{"formula": "monoclinic HfO2", "sg": "P21/c", "case": "C on O's site next to Lu on Hf's site, charge 0, spin 1/2, on the O site with 3 Hf at a mean 2.08 Å, about C1 symmetry, nucleus: Hf with 7 O at 2.04 to 2.24 Å, 3.14 Å from the atom with the most spin", "xc": "HSE06", "remark": "the isotropic part lacks core polarization", "¹⁷⁷Hf A-tensor eigenvalue of smallest magnitude [MHz]": 22.3, "¹⁷⁷Hf principal hyperfine coupling constant (middle by magnitude) [MHz]": 22.8, "hafnium-177 hyperfine interaction tensor eigenvalue farthest from zero [MHz]": 27.6}